DFT results

ordered Mg$_{0.5}$Hg$_{0.5}$SnP$_2$ (I$\bar{4}$) by HSE06 with spin-orbit coupling where it matters, over all directions -> average electron effective mass 0.11 mₑ
barium bismuth phosphide Ba$_6$BiP$_3$ (P2$_1$/m) by HSE06 with spin-orbit coupling where it matters, over all directions -> average electron effective mass 0.47 mₑ